Simulation summary

crystal; space group; system; functional; remark; result
polar o-ZrO2 co-doped on the cation sublattice with Sr (6.25%) and Mo (6.25%); -; no applied stress, random alloy modelled by one Zr28Sr2Mo2O64 SQS, single-domain, axis convention: 1 the longest axis, 3 parallel to P on the fluorite-referenced branch; r2SCAN+rVV10; functionals disagree widely; "frozen-ion piezoelectric constant e33 0.63 C m⁻²; e33, ionic part -3.45 C m⁻²"
the gas-phase reaction SiCl2 → SiCl + Cl; -; -; a collision-limit estimate on ωB97M-V//PBE0-D3(BJ); not checked against measurements; "log10 of the upper-bound first-order rate constant (s⁻¹) in the high-pressure limit at 200 °C -32.7; log10 of the upper-bound first-order rate constant (s⁻¹) in the high-pressure limit at 300 °C -24.2; log10 of the upper-bound first-order rate constant (s⁻¹) in the high-pressure limit at 400 °C -18.2"
a-InGaZnO (In:Ga:Zn = 1:3:6); -; "O atom (bonded to 1 Ga and 3 Zn; 3.05 Å from the defect) at an O vacancy holding one H (charge +1; as H on metal; the missing O was bonded to 1 In and 2 Zn; nearest metals Zn at 1.9 Å, In at 2.1 Å, Zn at 2.4 Å, Zn at 3.0 Å and Zn at 3.0 Å)"; r2SCAN meta-GGA; "not checked against measurements; a learned potential made the glass; without the cell's charged background, about 0.2 eV higher per unit of positive charge; with the core hole its sign may differ"; "O 1s binding energy shift without final-state effects, relative to the O average in the defect-free film 0.88 eV; initial-state contribution to the O 1s binding energy shift, referenced to the same atom with no defect present 0.39 eV"
missing O atom with N added, near the boundary of amorphous HfO2 on amorphous InGa3Zn2O8; -; 0.7 Å deep in a-InGa3Zn2O8, measured from interface 1; r2SCAN meta-GGA; "one site in one model; includes a wider rearrangement of the stack; not checked against measurements"; E_bind of N (isolated-atom reference, positive = stable against loss of the atom), same charge +1 with and without the atom 4.10 eV
reaction Ta(N(CH3)2)5(g) + 4 SiH2I2(g) → TaSi2(s) + 2 SiI4(g) + 5 HCN(g) + 13/2 H2(g) + 5 CH4(g); -; -; optB88-vdW//rev-vdW-DF2; this method missed its lab check, putting depositions too far uphill; "reaction energy (electronic) 6.06 eV; reaction free energy ΔG(T = 200 °C, p_i = 1 bar for each gas) -4.00 eV; reaction free energy ΔG(T = 300 °C, p_i = 1 bar for each gas) -5.80 eV; reaction free energy ΔG(T = 400 °C, p_i = 1 bar for each gas) -7.60 eV"
amorphous SiO2 with 4.1 OH per nm²; -; "band of the Si-O stretch of OH bonded to Si (mixed with the motion of the slab's own bonds; 3 modes per cell), 1.5 nm² cell"; HSE06-D3(BJ); one small patch, and a learned potential made the glass; mean length of the bonds involved in the stretch 1.623 angstrom
borophosphosilicate glass with three B and two P to 14 Si (modelled as Si28B6P4O75); -; reaction B-O + NH3 → B-NH2 + H-O of one molecule with one B-O bond, at one 1.38 Å bond picked for a low transition state, with the attacked B bonded to 3 O, and the leaving O to 1 B and 1 P at an angle of 140° to the bond, before the molecule comes; r2SCAN+rVV10; the glass is a bond-switching model; "attacked-B Bader charge 2.44 e; q_Bader(leaving O) -1.59 e"
amorphous Ga2O3; -; "O atom (bonded to 3 Ga; 3.81 Å from the defect) at an O vacancy (charge +2; the missing O was bonded to 3 Ga; nearest metals Ga at 1.9 Å, Ga at 2.1 Å, Ga at 2.3 Å, Ga at 3.0 Å and Ga at 3.1 Å)"; r2SCAN meta-GGA; "such values missed their lab check; a learned potential made the glass; includes a lasting rearrangement of the glass"; "¹⁷O C_Q 5.31 MHz; quadrupolar asymmetry parameter η_Q 0.67"
wet-etch step in which aqueous H2O2 breaks the Ge-O bond of the GeO2 cluster model Ge(OGeH3)(OH)2-OGeH3 while keeping its own O-O bond; -; 3 additional explicit H₂O, etchant at 1 mol L⁻¹, associative reaction path; PBE0-D3(BJ)/SMD//B3LYP-D4; this method missed its lab check; "ΔG of the reactant complex vs. separated reactants (25 °C) 11.4 kJ mol⁻¹; Gibbs activation energy ΔG‡ of TS1 measured from the separate reactants (3 H transfers with formation of the Ge-O bond, 25 °C) 73.2 kJ mol⁻¹; free energy of intermediate 1 (adduct) at 25 °C with respect to the separated reactants 40.1 kJ mol⁻¹; ΔG of the second intermediate vs. separated reactants (adduct, 25 °C) 40.7 kJ mol⁻¹; Gibbs free energy of TS2 (Ge–O bond cleavage) relative to the separated reactants at 25 °C 52.0 kJ mol⁻¹; product-complex free energy at 25 °C, referenced to the free reactants 38.7 kJ mol⁻¹"
amorphous indium-gallium oxide (2:1 In:Ga); -; In atom (bonded to 6 O at 2.10 to 2.56 Å), pristine, quenched model 2; HSE06 on r2SCAN geometries; "such values missed their lab check, which had only other elements; a learned potential made the glass"; C_Q(¹¹⁵In) 107 MHz
amorphous InGaZnO4 (a-InGaZnO4); -; "O atom (bonded to 1 In and 2 Ga; 3.27 Å from the defect) at an O vacancy holding one H (charge +1; as H on metal; the missing O was bonded to 3 In and 1 Zn; nearest metals Zn at 1.9 Å, In at 2.0 Å, In at 2.4 Å, In at 2.4 Å and Ga at 3.5 Å)"; r2SCAN meta-GGA; "such values missed their lab check; a learned potential made the glass"; "¹⁷O C_Q 4.21 MHz; quadrupolar asymmetry parameter η_Q 0.38"
the reactant complex of the gas-phase ligand exchange MoF6 + AlH(CH3)2 → MoHF5 + Al(CH3)2F; -; singlet; PBE0-D3(BJ)//ωB97X-D3(BJ); not checked against measurements; H − H(separated reactants) at 298 K -19.8 kJ mol⁻¹
removal of one chlorine atom from an isolated MoOCl2 molecule to leave MoOCl; -; -; B2GP-PLYP-D3(BJ)//ωB97X-D3(BJ); not checked against measurements; ΔE_diss(0 K) 4.44 eV
β-ZrF4(-111); -; ligand transfer F* + BCl3 → Cl* + BFCl2, which hands Cl to a top Zr atom (originally bonded to 6 F), 1.80 nm² cell; transition-state theory on ωB97M-V//r2SCAN+rVV10; r2SCAN+rVV10 missed its lab check on barriers; "base-10 logarithm of the forward rate per unoccupied site in s⁻¹, from the gas at 1 Torr, 150 °C 1.3; base-10 logarithm of the forward rate per unoccupied site in s⁻¹, from the gas at 1 Torr, 250 °C 1.3; base-10 logarithm of the forward rate per unoccupied site in s⁻¹, from the gas at 1 Torr, 350 °C 1.3; log10 k_ads→TS (s⁻¹) at 150 °C, adsorbed state as reactant 6.3; log10 k_ads→TS (s⁻¹) at 250 °C, adsorbed state as reactant 7.4; log10 k_ads→TS (s⁻¹) at 350 °C, adsorbed state as reactant 8.1"
C40 niobium disilicide; P6_222; after r2SCAN structural relaxation; r2SCAN with spin–orbit coupling + Boltzmann transport with a constant mean free path; "the same calculation in r2SCAN missed its lab check; the mean Hall coefficient's sign depends on the scattering that is assumed"; "low-field Hall coefficient R_0 for H ∥ a at T = 295 K 1.19 ×10⁻¹⁰ m³/C; low-field ordinary Hall coefficient R_H at 295 K for B ∥ c 4.57 ×10⁻¹⁰ m³/C; directionally averaged low-field Hall coefficient R_0 at T = 295 K 2.32 ×10⁻¹⁰ m³/C"
solid Al(C11H20N2)(Me)3 (C11H20N2 has SMILES CC(C)(C)n1[c-][n+](C(C)(C)C)cc1); -; molecular crystal, space group P21/c, 4 formula units per primitive cell; rev-vdW-DF2; -; "mass per unit volume 1.086 g/cm³; lattice repeat distance along the unique axis 14.720 angstrom"
non-crystalline HfO2 with 6.7 F atoms per square nanometre; -; reaction Hf* + F* + Al(CH3)3(g) → Hf(CH3)* + AlF(CH3)2(g) at a top Hf atom (originally bonded to 5 F and 1 O), 1.19 nm² supercell; rev-vdW-DF2//r2SCAN+rVV10; "not checked against measurements; one patch of a glass that a learned potential made; the surface is metastable, as it has a lower form"; reaction energy of the ligand's uptake 0.17 eV
bare Ru(0001); -; "C atom (bonded to H, 2 C and Ru, and to Ru of the surface; one of 2 alike) of intact adsorbed RuCp2, coverage 0.99 per nm²"; RPBE ΔSCF on r2SCAN+rVV10 geometries; "its lab check passed, but had no case like this; partly dissociated, with a bond stretched by over 18%; at best metastable, as a reacted form is lower"; E_B(C 1s) (E_F = 0, calibrated to one experimental line) 284.58 eV
Ta (bcc) Σ57[1-10](558) STGB; -; -; RPBE; "the same calculation in r2SCAN missed its lab check; may depend on the cell's size"; grain boundary energy per unit area 0.988 J/m^2
aqueous cleavage of the Si-O bond of Si(CH2SiH3)(OH)2-OSiH3 (a cluster model of a low-k film or a silane's monolayer) by HF; -; 3 additional explicit H₂O, etchant at 1 mol L⁻¹, associative reaction path; B3LYP-D4/C-PCM; this method missed its lab check; ΔG at 25 °C from the lower to the upper of the two points defining the ωB97M-V barrier 72.8 kJ mol⁻¹
a-InGaZnO (In:Ga:Zn = 3:1:2); -; "Ga atom (neighbours O at 1.80, 1.82, 1.85 and 1.89 Å; nearest metal Zn at 2.84 Å; 2.59 Å from the defect) at interstitial H (charge 0; as H on metal; nearest metals Zn at 1.9 Å, In at 2.0 Å, Ga at 2.6 Å, In at 2.9 Å and Zn at 3.0 Å)"; r2SCAN meta-GGA; "a learned potential made the glass; the structure isn't a minimum in HSE06; this form is never the stable one in HSE06"; "site-projected s spin magnetisation (PAW sphere) -0.002 electrons; n_p↑ − n_p↓ within the atomic PAW sphere -0.003 electrons; d spin density integrated over the atom's PAW sphere 0.000 electrons"
Cl + Cd system (two neutral atoms in free space); -; lowest-lying state found, measured from the free-atom dissociation limit; scalar-relativistic r2SCAN; not checked against measurements; "pair interaction energy at an interatomic distance of 0.7 Å 520.8 eV; pair interaction energy at an interatomic distance of 0.8 Å 309.5 eV; pair interaction energy at an interatomic distance of 0.9 Å 188.9 eV; pair interaction energy at an interatomic distance of 1 Å 119.5 eV; pair interaction energy at an interatomic distance of 1.1 Å 77.80 eV; pair interaction energy at an interatomic distance of 1.2 Å 51.30 eV"
Y + I system (two neutral atoms in free space); -; lowest state found, φ defined by V(r) = (Z_1Z_2e²/4πε_0r)φ(r); scalar-relativistic r2SCAN; not checked against measurements; screening function Φ(R = 2.4 Å) -0.000226
GaN(10-10) passivated with one NH2 group on every outermost Ga and one H atom on every outermost N; -; "band of the Ga-N stretch of NH2 bonded to Ga (mixed with the antisymmetric Ga-N stretch of NH bonded to three Ga; skeletal bend at NH bonded to three Ga; 6 modes per cell), 1.0 nm² surface cell"; r2SCAN+rVV10; -; "ω_harm (lowest mode of the band) 585 cm-1; highest harmonic normal-mode frequency within the band 616 cm-1"
ZnF2(110); -; reaction Zn* + 2 F* + 2 HCOOH(g) → Zn vacancy + Zn(HCOO)2(g) + 2 HF(g) at a top Zn atom (originally bonded to 5 F), 1.65 nm² cell; r2SCAN+rVV10; this method missed its lab check on which materials etch; ΔE_overall per atom removed 3.51 eV
bond scission in a free Nb(OH)3 molecule to form Nb(OH)2 and OH; -; -; CCSD(T)//ωB97X-D3(BJ); "not checked against measurements; a ground state's spin is unsure"; ΔE_diss(0 K) 4.59 eV
gas-phase reaction SiBrI3 → SiBrI + I2; -; -; ωB97M(2)//PBE0-D3(BJ); not checked against measurements; molar reaction enthalpy at 298 K 280.0 kJ mol⁻¹
ZrSi (zirconium monosilicide); Cmcm; Zr self-interstitial; RPBE + transition-state theory with r2SCAN vibrations; "the same calculation in r2SCAN missed its lab check on diffusion in compounds; its lowest form is Zr on Si's site plus Si interstitial; a lower path may exist"; base-10 logarithm of the b-axis defect diffusivity in cm²/s at 300 °C -15.5
gaseous PtO2⁺; -; doublet, cation of: platinum dioxide; ωB97M-V//ωB97X-D3(BJ); spin-contaminated; E_elec(S = 3/2) − E_elec(S = 1/2) 0.53 eV
clean Si(001)-2×1; -; "reaction Si4H10(g) → Si2H5* + Si2H5* (dissociative adsorption; the two halves go to facing atoms of two dimer rows) at whichever two nearby dimer atoms give the lowest path (bare Si and bare Si), 2.36 nm² cell"; transition-state theory on HSE06-D3(BJ)//r2SCAN+rVV10; "r2SCAN+rVV10 missed its lab check on barriers; a lower path may exist; a state with two lone dangling bonds may have a lower, spin-polarized form"; "log10 k_ads→TS (k in s⁻¹) at 400 °C 9.8; log10 k_ads→TS (k in s⁻¹) at 600 °C 10.5; log10 k_ads→TS (k in s⁻¹) at 800 °C 10.8; log10 k_ads→TS (k in s⁻¹) at 1000 °C 11.1"
the reaction Ti(cyclo[CCHCHCHCH])(N(CH3)2)3* → Ti(N(CH3)2)3* + cyclo[CCHCHCHCH]* on N/Ti-terminated TiN(100); -; -; harmonic transition-state theory on optB88-vdW//rev-vdW-DF2; "the same calculation in rev-vdW-DF2 missed its lab check on barriers; no saddle, and the path may rise further"; "log10 of the forward rate coefficient in s⁻¹ at 200 °C 3.9; log10 of the forward rate coefficient in s⁻¹ at 300 °C 5.4; log10 of the forward rate coefficient in s⁻¹ at 400 °C 6.5; log10 of the reverse rate constant in s⁻¹ at 300 °C, per site at unit coverages 12.6"
a-InGaZnO (In:Ga:Zn = 10:1:1); -; "O atom (bonded to 3 In; 3.26 Å from the defect) at an O vacancy (charge 0; the missing O was bonded to 3 In; nearest metals In at 1.5 Å, In at 1.9 Å, In at 2.6 Å, In at 3.0 Å and In at 3.5 Å)"; HSE06 on r2SCAN geometries; "such values missed their lab check; a learned potential made the glass"; ¹⁷O C_Q 5.68 MHz